Simulation summary

| formula | case | theory | remark | maximum recoil energy Er,max of O slab atoms [eV] | maximum recoil energy Er,max of Hf slab atoms [eV] | maximum recoil energy Er,max of F slab atoms [eV] |
|---|---|---|---|---|---|---|
| fluorinated monoclinic HfO2(-111) at a coverage of 18.3 F nm⁻² | one impact of a neutral 25 eV Kr atom, incident along the normal, on a line that passes 1.14 Å from F 1.0 Å above the top and 1.30 Å from Hf 0.5 Å below the top, slab at 0 K | r2SCAN molecular dynamics | the total energy wasn't well conserved; one trajectory, not a mean | 0.85 | 2.75 | 3.73 |